double perovskite Ca₃WO₆ by r²SCAN → mean distance from Ca to its 6 nearest neighbours 2.402 Å